DFT results

Rh2ZnAl (Fm-3m) | DFT-r2SCAN | imaginary part of the interband dielectric function at 0.5 eV 12 | imaginary part of the interband dielectric function at 0.75 eV 13 | imaginary part of the interband dielectric function at 1 eV 15 | imaginary part of the interband dielectric function at 1.25 eV 14 | imaginary part of the interband dielectric function at 1.5 eV 15 | imaginary part of the interband dielectric function at 2 eV 15
La2Rh5Cu2In (No. 127) | DFT-r2SCAN | imaginary part of the interband dielectric function at 3 eV 14 | imaginary part of the interband dielectric function at 5 eV 9.6
Cu2AuAlSe4 (No. 121) | DFT-r2SCAN | imaginary part of the interband dielectric function at 3 eV 0.75 | imaginary part of the interband dielectric function at 5 eV 10
TiFeCoZn (No. 47) | DFT-r2SCAN | imaginary part of the interband dielectric function at 0.5 eV 39 | imaginary part of the interband dielectric function at 0.75 eV 42 | imaginary part of the interband dielectric function at 1 eV 50 | imaginary part of the interband dielectric function at 1.25 eV 40 | imaginary part of the interband dielectric function at 1.5 eV 32 | imaginary part of the interband dielectric function at 2 eV 26
Sc4TiCu5 (P4/mmm) | DFT-r2SCAN | imaginary part of the interband dielectric function at 0.5 eV 102 | imaginary part of the interband dielectric function at 0.75 eV 35 | imaginary part of the interband dielectric function at 1 eV 15 | imaginary part of the interband dielectric function at 1.25 eV 9.0 | imaginary part of the interband dielectric function at 1.5 eV 8.0 | imaginary part of the interband dielectric function at 2 eV 8.0
Sc2IrPt (No. 225) | DFT-r2SCAN | imaginary part of the interband dielectric function at 3 eV 5.9 | imaginary part of the interband dielectric function at 5 eV 16
YbGa2 (No. 194) | DFT-r2SCAN | imaginary part of the interband dielectric function at 3 eV 15 | imaginary part of the interband dielectric function at 5 eV 8.0
LaMg2Rh2 (No. 127) | DFT-r2SCAN | imaginary part of the interband dielectric function at 0.5 eV 20 | imaginary part of the interband dielectric function at 0.75 eV 16 | imaginary part of the interband dielectric function at 1 eV 19 | imaginary part of the interband dielectric function at 1.25 eV 24 | imaginary part of the interband dielectric function at 1.5 eV 24 | imaginary part of the interband dielectric function at 2 eV 22